Cs2LiInCl6 [Fm-3m, cubic] by r2SCAN => lowest zone-center optical phonon frequency (negative if imaginary) 55.08 cm^-1
LiLaSnP2 [Pmmm, orthorhombic] by SevenNet-0 (machine-learned potential) => lowest zone-center optical phonon frequency (negative if imaginary) -74.05 cm^-1
silver tantalate [Pm-3m, cubic] by PBEsol => lowest zone-center optical phonon frequency (negative if imaginary) 42.83 cm^-1
indium nitride [F-43m, cubic], +2% biaxial strain parallel to (111) by PET-MAD-S 1.6 (machine-learned potential) => lowest zone-center optical phonon frequency (negative if imaginary) 434.9 cm^-1
indium oxyfluoride [Fddd, orthorhombic] by PET-OMat-S (machine-learned potential) => lowest zone-center optical phonon frequency (negative if imaginary) -25.07 cm^-1
GaAlNAs [P3m1, trigonal], +2% biaxial strain parallel to (0001) by PBEsol => lowest zone-center optical phonon frequency (negative if imaginary) 82.60 cm^-1
GeSi2 [P-3m1, trigonal] by Tersoff (force field) => lowest zone-center optical phonon frequency (negative if imaginary) 112.9 cm^-1
MgZnHfSe4 [C2/m] by SevenNet-0 (machine-learned potential) => lowest zone-center optical phonon frequency (negative if imaginary) -84.45 cm^-1
La2ScAlO6 [Fm-3m, cubic] by MACE-MPA-0 (machine-learned potential) => lowest zone-center optical phonon frequency (negative if imaginary) -218.6 cm^-1
tetradymite-type Sb2SeTe2 by PBE+D3(BJ) => lowest zone-center optical phonon frequency (negative if imaginary) 49.54 cm^-1
WMoO4 [P-6m2, hexagonal], -2% biaxial strain parallel to (0001) by PBE+D3(BJ) => lowest zone-center optical phonon frequency (negative if imaginary) 24.28 cm^-1
strontium orthostannate [I4/mmm, tetragonal], in the Sr2TiO4 lattice by PBEsol => lowest zone-center optical phonon frequency (negative if imaginary) 119.5 cm^-1
Li4Cl3Br [Cmmm, orthorhombic], [100] axis strained uniaxially by -2% by vdW-DF2 => lowest zone-center optical phonon frequency (negative if imaginary) 88.17 cm^-1
rock-salt hafnium carbide, -0.5% biaxial strain parallel to (001) by SevenNet-0 (machine-learned potential) => lowest zone-center optical phonon frequency (negative if imaginary) 352.7 cm^-1
Ti3PtSi4 [P2_1/m, monoclinic] by PET-MAD-S 1.6 (machine-learned potential) => lowest zone-center optical phonon frequency (negative if imaginary) 45.05 cm^-1
Cd2SeTe [R3m, rhombohedral] by PBE => lowest zone-center optical phonon frequency (negative if imaginary) 31.95 cm^-1
Ta2Nb4AsP5 [Cm, monoclinic] by PET-MAD-S 1.6 (machine-learned potential) => lowest zone-center optical phonon frequency (negative if imaginary) 109.5 cm^-1
TiCoGe2Si2 [R3m, rhombohedral] by MACE-MPA-0 (machine-learned potential) => lowest zone-center optical phonon frequency (negative if imaginary) 136.1 cm^-1
InGaAl2Sb4 [Pmm2], at 4 GPa by PET-OMAD-S (machine-learned potential) => lowest zone-center optical phonon frequency (negative if imaginary) 31.65 cm^-1
WPt [P4/mmm, tetragonal] by PBE => lowest zone-center optical phonon frequency (negative if imaginary) 104.3 cm^-1
h-magnesium oxide [P6_3/mmc, hexagonal], [0001] axis strained uniaxially by +0.75% by PBE => lowest zone-center optical phonon frequency (negative if imaginary) 285.5 cm^-1, mean clamped-ion dielectric constant 2.983 [lab value: unstrained MgO (Fm-3m): electronic permittivity 3.01 (295 K, from oscillator fit to reflectance, infrared reflectance)]
Hf3TiB4 [Cmmm, orthorhombic] by MACE-MPA-0 (machine-learned potential) => lowest zone-center optical phonon frequency (negative if imaginary) 106.2 cm^-1
CsICl2 [R-3m] by RPBE (remark: doubtful: it relaxed to a cell whose proportions differ from the given one's by over 8%) => lowest zone-center optical phonon frequency (negative if imaginary) 16.95 cm^-1, mean clamped-ion dielectric constant 2.668, directionally averaged long-wavelength refractive index 1.633, Δn (ne − no) 0.400 [lab value: refractive index 1.611 (at 589 nm, in the basal plane)]
MoAl [Cmmm, orthorhombic], [100] axis strained uniaxially by +3% by r2SCAN => lowest zone-center optical phonon frequency (negative if imaginary) 116.6 cm^-1